{"formula": "C15 LaMg2", "sg": "Fd-3m", "case": "(311) surface", "xc": "DFT-r2SCAN", "surface energy [J/m^2]": 0.9}
{"formula": "Mg4Cd11BeTe16", "sg": "I-42m", "case": "(110) surface", "xc": "DFT-r2SCAN", "surface energy [J/m^2]": 0.3}
{"formula": "(100)-oriented Sc4Se5S surface", "sg": "C2/m", "xc": "r2SCAN+rVV10", "surface energy [J/m^2]": 0.5}
{"formula": "(20-1)-oriented Co2PdNb4Te12 surface", "sg": "C2/m", "case": "nonmagnetic calculation", "xc": "r2SCAN+rVV10", "surface energy [J/m^2]": 0.2}
{"formula": "(0001)-oriented Mg4NiO4(OH)2 surface", "sg": "P-3m1", "xc": "r2SCAN+U+rVV10", "surface energy [J/m^2]": 0.3}
{"formula": "(201)-oriented Pb5S2Br6 surface", "sg": "C2/m", "xc": "r2SCAN+rVV10", "surface energy [J/m^2]": 0.2}
{"formula": "MgHg4Te5", "sg": "I-4m2", "case": "(100) surface", "xc": "r2SCAN+rVV10", "surface energy [J/m^2]": 0.3}
{"formula": "(0001)-oriented Sr2Ca2Al15 surface", "sg": "R-3m", "case": "alternative termination", "xc": "DFT-r2SCAN", "surface energy [J/m^2]": 0.6}
{"formula": "(112)-oriented FeRu surface", "sg": "Pm-3m", "xc": "DFT-r2SCAN", "surface energy [J/m^2]": 2.8}
{"formula": "(110)-oriented Cd2TeSe surface", "sg": "I-42d", "xc": "r2SCAN+rVV10", "surface energy [J/m^2]": 0.4}
{"formula": "(120)-oriented As4Te4 surface", "sg": "P21/c", "xc": "r2SCAN+rVV10", "surface energy [J/m^2]": 0.3}
{"formula": "(210)-oriented Pd2Tl surface", "sg": "Pnma", "xc": "DFT-r2SCAN", "surface energy [J/m^2]": 0.9}
{"formula": "(110)-oriented Li3TaO4 surface", "sg": "P2/c", "xc": "DFT-r2SCAN", "surface energy [J/m^2]": 1.0}
{"formula": "Lu2MnCo2", "sg": "Immm", "case": "(112) surface", "xc": "DFT-r2SCAN", "surface energy [J/m^2]": 1.5}
{"formula": "Ba15PbCu32O32", "sg": "I-4m2", "case": "(103) surface", "xc": "DFT-r2SCAN", "surface energy [J/m^2]": 0.7}
{"formula": "(10-11)-oriented La2GdO3 surface", "sg": "P-3m1", "xc": "r2SCAN+rVV10", "surface energy [J/m^2]": 1.2}
{"formula": "(041)-oriented Hf3Co surface", "sg": "Cmcm", "case": "nonmagnetic calculation", "xc": "DFT-PBEsol", "surface energy [J/m^2]": 2.1}
{"formula": "(114)-oriented TaNi2Al5 surface", "sg": "I4/mmm", "case": "nonmagnetic calculation", "xc": "DFT-r2SCAN", "surface energy [J/m^2]": 1.6}
{"formula": "(311)-oriented spinel CuRh2S4 surface", "xc": "DFT-r2SCAN", "surface energy [J/m^2]": 0.9}
{"formula": "(10-11)-oriented GdNi4B surface", "sg": "P6/mmm", "xc": "DFT-r2SCAN", "surface energy [J/m^2]": 2.1}
{"formula": "TaBeGa", "sg": "C2/m", "case": "(111) surface", "xc": "DFT-r2SCAN", "surface energy [J/m^2]": 2.4}
{"formula": "Cu24Al5", "sg": "I-43m", "case": "(310) surface", "xc": "DFT-r2SCAN", "surface energy [J/m^2]": 1.6}
{"formula": "(301)-oriented Tl9SmTe6 surface", "sg": "I4/m", "xc": "r2SCAN+rVV10", "remark": "perhaps lowered by a distortion", "surface energy [J/m^2]": 0.4}
{"formula": "(101)-oriented BaYCuFeO5 surface", "sg": "P4mm", "xc": "DFT-r2SCAN", "remark": "may be polar", "surface energy [J/m^2]": 1.3}
{"formula": "polarite (PdBi)", "case": "(001)-oriented surface", "xc": "DFT-r2SCAN", "surface energy [J/m^2]": 0.5}
{"formula": "(101)-oriented CdRh2O4 surface", "sg": "Pnma", "xc": "DFT-r2SCAN", "remark": "may be polar", "surface energy [J/m^2]": 1.8}
{"formula": "(001)-oriented HoNi5Zn7 surface", "sg": "Imm2", "case": "nonmagnetic calculation", "xc": "DFT-r2SCAN", "surface energy [J/m^2]": 1.4}
{"formula": "A15 Nb3Ge", "sg": "Pm-3n", "case": "(211) surface", "xc": "DFT-r2SCAN", "surface energy [J/m^2]": 2.0}
{"formula": "(001)-oriented Sr2AlO3Br surface", "sg": "P4/nmm", "xc": "DFT-r2SCAN", "surface energy [J/m^2]": 0.0}
{"formula": "(101)-oriented MgPd6Sn surface", "sg": "P4/mmm", "xc": "DFT-r2SCAN", "surface energy [J/m^2]": 1.4}
{"formula": "(10-10)-oriented Hf2InC MAX phase surface", "xc": "DFT-r2SCAN", "surface energy [J/m^2]": 1.9}
{"formula": "(110)-oriented La4CoSn8 surface", "sg": "Pmm2", "xc": "DFT-r2SCAN", "surface energy [J/m^2]": 0.8}